Crystal & Symmetry & Functional & Mean atoms-in-molecules (AIM) basin volume for Ca [Å3] & Mean atoms-in-molecules (AIM) basin volume for Mg [Å3] & Mean atoms-in-molecules (AIM) basin volume for Zn [Å3] \\
\hline
Ca2Mg4Zn & R-3m & DFT (r2SCAN) & 16.5 & 26.3 & 39.2 \\